First-principles data

At the scalar-relativistic ωB97M-V level, the Se + Y system (two neutral atoms in free space) (lowest electronic state found, head-on collision, by centre-of-mass energy) (remark: not checked against measurements) shows a distance of closest approach at 1000 eV of 0.622 Å and a distance of closest approach at 3000 eV of 0.441 Å.

At the scalar-relativistic r²SCAN level, the Fe + Xe system (two neutral atoms in free space) (lowest electronic state found, head-on collision, by centre-of-mass energy) (remark: not checked against measurements) shows a distance of closest approach at 1 eV of 2.269 Å, a distance of closest approach at 3 eV of 2.000 Å, a distance of closest approach at 10 eV of 1.685 Å, a distance of closest approach at 30 eV of 1.406 Å, a distance of closest approach at 100 eV of 1.110 Å and a distance of closest approach at 300 eV of 0.869 Å.